First-principles data

r²SCAN ΔSCF on r²SCAN+rVV10 geometries run on dehydrated a-SiO2 surface carrying free OH groups (1.4 per nm²) alongside strained, exposed Si atoms, surface O atom (bonded to 2 Si, and to Si of the adsorbate; 0.7 Å below the adsorbate-free surface's top heavy atom) beside intact adsorbed Si(nPr)(OMe)3, coverage 0.69 per nm² (remark: its lab check passed, but had no case like this; one small patch, and a learned potential made the glass; the surface is metastable, as it has a lower form) finished: O 1s XPS peak position on a binding-energy scale zeroed at the adsorbate-free surface's vacuum level and calibrated with one measured line = 538.36 eV, O 1s binding energy shift relative to the substrate peak = 0.19 eV, O 1s CLS in the initial-state approximation, relative to the substrate peak = 0.55 eV, screening component of the substrate-referenced oxygen 1s binding-energy shift = -0.36 eV